non-crystalline (Ga2O3)0.887(HfO2)0.113 by r²SCAN+rVV10 (remark: a learned potential made the glass) => harmonic lattice specific heat C_V at 500 K 0.554 J g⁻¹ K⁻¹, harmonic lattice specific heat C_V at 600 K 0.574 J g⁻¹ K⁻¹
amorphous Si77N23 at 2.402 g/cm³ by r²SCAN+rVV10 (remark: a learned potential made the glass) => harmonic lattice specific heat C_V at 100 K 0.255 J g⁻¹ K⁻¹, harmonic lattice specific heat C_V at 150 K 0.423 J g⁻¹ K⁻¹, harmonic lattice specific heat C_V at 200 K 0.554 J g⁻¹ K⁻¹, harmonic lattice specific heat C_V at 250 K 0.652 J g⁻¹ K⁻¹, harmonic lattice specific heat C_V at 300 K 0.724 J g⁻¹ K⁻¹, harmonic lattice specific heat C_V at 400 K 0.819 J g⁻¹ K⁻¹
non-crystalline (HfO2)0.567(BaO)0.402(La2O3)0.031 by r²SCAN+rVV10 (remark: a learned potential made the glass) => harmonic lattice specific heat C_V at 100 K 0.142 J g⁻¹ K⁻¹, harmonic lattice specific heat C_V at 150 K 0.196 J g⁻¹ K⁻¹, harmonic lattice specific heat C_V at 200 K 0.234 J g⁻¹ K⁻¹, harmonic lattice specific heat C_V at 250 K 0.262 J g⁻¹ K⁻¹, harmonic lattice specific heat C_V at 300 K 0.281 J g⁻¹ K⁻¹, harmonic lattice specific heat C_V at 400 K 0.306 J g⁻¹ K⁻¹
an amorphous solid of 66.8% SiO2, 33.2% Li2O by moles by r²SCAN+rVV10 (remark: a learned potential made the glass) => harmonic lattice specific heat C_V at 500 K 1.22 J g⁻¹ K⁻¹, harmonic lattice specific heat C_V at 600 K 1.29 J g⁻¹ K⁻¹
non-crystalline (ZnO)0.768(Ga2O3)0.081(WO3)0.151 by r²SCAN+rVV10 (remark: a learned potential made the glass) => harmonic lattice specific heat C_V at 100 K 0.211 J g⁻¹ K⁻¹, harmonic lattice specific heat C_V at 150 K 0.295 J g⁻¹ K⁻¹, harmonic lattice specific heat C_V at 200 K 0.357 J g⁻¹ K⁻¹, harmonic lattice specific heat C_V at 250 K 0.404 J g⁻¹ K⁻¹, harmonic lattice specific heat C_V at 300 K 0.438 J g⁻¹ K⁻¹, harmonic lattice specific heat C_V at 400 K 0.482 J g⁻¹ K⁻¹
non-crystalline Ge10Sb21Te59Se10 (at.%) by r²SCAN+rVV10 (remark: a learned potential made the glass) => harmonic lattice specific heat C_V at 500 K 0.213 J g⁻¹ K⁻¹, harmonic lattice specific heat C_V at 600 K 0.214 J g⁻¹ K⁻¹
non-crystalline Ge28Sb19Te26Se27 (at.%) by r²SCAN+rVV10 (remark: a learned potential made the glass) => harmonic lattice specific heat C_V at 100 K 0.196 J g⁻¹ K⁻¹, harmonic lattice specific heat C_V at 150 K 0.224 J g⁻¹ K⁻¹, harmonic lattice specific heat C_V at 200 K 0.236 J g⁻¹ K⁻¹, harmonic lattice specific heat C_V at 250 K 0.242 J g⁻¹ K⁻¹, harmonic lattice specific heat C_V at 300 K 0.246 J g⁻¹ K⁻¹, harmonic lattice specific heat C_V at 400 K 0.249 J g⁻¹ K⁻¹
melt-quenched amorphous Hf–Si–Al–O–N (21.5 at.% Hf, 13.3 at.% Si, 4.3 at.% Al, 30.4 at.% O and 30.4 at.% N) by r²SCAN+rVV10 (remark: a learned potential made the glass) => harmonic lattice specific heat C_V at 100 K 0.123 J g⁻¹ K⁻¹, harmonic lattice specific heat C_V at 150 K 0.187 J g⁻¹ K⁻¹, harmonic lattice specific heat C_V at 200 K 0.242 J g⁻¹ K⁻¹, harmonic lattice specific heat C_V at 250 K 0.287 J g⁻¹ K⁻¹, harmonic lattice specific heat C_V at 300 K 0.322 J g⁻¹ K⁻¹, harmonic lattice specific heat C_V at 400 K 0.371 J g⁻¹ K⁻¹